Task: estimate the HISS result for O-vacancy defect near the interface of an amorphous Al2O3 film on amorphous SiO2 (4.5 Å into the amorphous SiO2 from interface 2, at a site bonded to 2 Si) (remark: one site in one model; shallow levels aren't counted).
Answer: lowest-formation-energy charge state with the Fermi level at the valence band edge of amorphous Al2O3 2 e and stable defect charge for the Fermi level at the bottom of the conduction band of amorphous Al2O3 0.00 e